First-principles data

CaSnS<sub>2</sub>F [P4/nmm, no. 129] by r2SCAN+rVV10 -> average volume per atom 20 A^3/atom